{"formula": "Mg2LaBiO6", "sg": "R-3", "xc": "SevenNet-l3i5 (machine-learned potential)", "elastic constant C44 [GPa]": 55.93, "VRH Poisson's ratio": 0.281, "v_L (polycrystal) [km/s]": 5.828, "v_t (polycrystal) [km/s]": 3.215, "elastic Debye temperature θ_D [K]": 440.4}
{"formula": "BeMg3S2Te2", "sg": "R3m", "xc": "AK13", "orientationally averaged effective hole mass (harmonic average) [m₀]": 0.620}
{"formula": "lanthanum silver oxysulfide", "sg": "Cmme", "xc": "HSE06 hybrid DFT", "theoretical bandgap energy [eV]": 2.62}
{"formula": "GaAl6BN8", "sg": "F-43m", "case": "at 3 GPa", "xc": "revTPSS", "theoretical bandgap energy [eV]": 3.15}
{"formula": "SrAgGa2Sn", "sg": "Imm2", "xc": "SevenNet-l3i5 (machine-learned potential)", "volume [Å^3/atom]": 24.0}
{"formula": "Rb3Bi3Te2SSe3", "sg": "Cm", "xc": "r2SCAN+rVV10", "ΔE_f [eV/atom]": -0.85}
{"formula": "BaPt5", "sg": "P6/mmm", "xc": "HSE06 hybrid DFT", "ΔE_f [eV/atom]": -0.57}
{"formula": "CuAu7Ag2", "sg": "C2", "xc": "PET-OMat-S (machine-learned potential)", "G_VRH [GPa]": 17.25, "Hill-averaged Young's modulus [GPa]": 49.43, "frequency of the highest optical mode at Γ in the computed cell [cm^-1]": 158.2, "mixing enthalpy with respect to Immm Au4Ag and Immm Cu4Ag [meV/atom]": -10.83, "VRH Poisson's ratio": 0.433, "v_L (polycrystal) [km/s]": 3.026}
{"formula": "Hf2N2Se", "sg": "Immm", "xc": "GGA-PBEsol", "ΔE_f [eV/atom]": -1.75}
{"formula": "La2Ru2GeSi", "sg": "P4mm", "xc": "PET-OMAD-S (machine-learned potential)", "lowest q = 0 optical phonon frequency ν_opt (minus sign if imaginary) [cm^-1]": 85.85}
{"formula": "PtSe2I6", "sg": "P-1", "xc": "rVV10", "remark": "doubtful", "orientationally averaged effective hole mass (harmonic average) [m₀]": 0.551}
{"formula": "BaRaZrSnO6", "sg": "F-43m", "xc": "DFT-LDA", "static dielectric constant": 24.9}
{"formula": "MgY2GeO6", "sg": "R-3", "xc": "SevenNet-l3i5 (machine-learned potential)", "ΔE_f [eV/atom]": -2.80}
{"formula": "Ba2Sb2O2Te3", "sg": "C2/m", "xc": "r2SCAN meta-GGA", "frequency of the highest optical mode at Γ in the computed cell [cm^-1]": 582.8}
{"formula": "Sr2Pd2Ag", "sg": "Immm", "case": "+1.5% shear strain between [010] and [100]", "xc": "GGA-PBEsol", "remark": "without LO-TO splitting", "top zone-centre optical mode [cm^-1]": 170}
{"formula": "HfTiCu", "sg": "I4mm", "xc": "r2SCAN+SOC", "ΔE_f [eV/atom]": -0.13}
{"formula": "VCo2Zn", "sg": "Fm-3m", "xc": "vdW-DF-cx", "ΔE_f [eV/atom]": -0.18}
{"formula": "rubidium auride", "sg": "Fm-3m", "xc": "HSE06 hybrid DFT", "theoretical bandgap energy [eV]": 2.77}
{"formula": "CsLi2Br3", "sg": "P-4m2", "xc": "HSE06 hybrid DFT", "volume [Å^3/atom]": 30.4}
{"formula": "Rh2Co3Ni", "sg": "C2/m", "case": "-1% uniaxial strain along [001]", "xc": "r2SCAN meta-GGA", "lattice parameter along the a axis [Å]": 8.447, "unit-cell edge length b [Å]": 2.613, "length of lattice vector c [Å]": 7.143, "ρ [g/cm³]": 10.20, "mean NN distance [Å]": 2.516, "minimum first-shell distance around Rh [Å]": 2.521}
{"formula": "CdZn3SSe3", "sg": "P3m1", "xc": "HSE06 hybrid DFT", "theoretical bandgap energy [eV]": 1.89}
{"formula": "SiCN2", "sg": "Pmn2_1", "xc": "GGA-PBEsol", "orientationally averaged effective hole mass (harmonic average) [m₀]": 0.544, "G_VRH [GPa]": 140.0, "Hill-averaged Young's modulus [GPa]": 341.6, "frequency of the highest optical mode at Γ in the computed cell [cm^-1]": 1159, "mixing enthalpy with respect to Pnnm CN and Pnnm SiN [meV/atom]": 251.6, "VRH Poisson's ratio": 0.220}
{"formula": "Cs2ZnF5", "sg": "P4/mmm", "xc": "GGA-PBEsol", "ΔE_f [eV/atom]": -2.32}
{"formula": "Hf2SnSe6", "sg": "P-3m1", "case": "+1% biaxial strain in the (0001) plane", "xc": "PET-MAD-S 1.6+D3(BJ) (machine-learned potential)", "strain energy E_s [meV/atom]": 2.096, "average in-plane stress (σ_xx + σ_yy)/2 (tensile > 0) [GPa]": 1.281}
{"formula": "SrNi2Si2", "sg": "I4/mmm", "case": "-3.6% biaxial strain in the (001) plane", "xc": "MACE-MPA-0 (machine-learned potential)", "volume [Å^3/atom]": 16.5}
{"formula": "CsRb3Br8", "sg": "Cm", "xc": "PET-OMAD-S (machine-learned potential)", "volume [Å^3/atom]": 40.8}
{"formula": "Si3C", "sg": "R-3m", "xc": "rVV10", "remark": "doubtful: it includes the strain energy of another functional's geometry", "ΔE_f [eV/atom]": 0.32}
{"formula": "Ba2CaSe3", "sg": "P-3m1", "xc": "DFT-LDA", "orientationally averaged effective hole mass (harmonic average) [m₀]": 0.405, "G_VRH [GPa]": 26.98, "Hill-averaged Young's modulus [GPa]": 68.26, "elastic constant C11 [GPa]": 79.79, "elastic constant C12 [GPa]": 27.17}
{"formula": "Pd2InCu3", "sg": "P4/mmm", "xc": "BEEF-vdW", "ΔE_f [eV/atom]": -0.11}
{"formula": "K2HfCl2Br4", "sg": "C2/m", "xc": "r2SCAN meta-GGA", "remark": "doubtful", "orientationally averaged effective hole mass (harmonic average) [m₀]": 1.517}
{"formula": "Sc2AsTe", "sg": "P63/mmc", "xc": "GGA-PBEsol", "volume [Å^3/atom]": 22.0}
{"formula": "Ag3Cu", "sg": "I4/mmm", "xc": "DFT-LDA", "lowest q = 0 optical phonon frequency ν_opt (minus sign if imaginary) [cm^-1]": 125.0}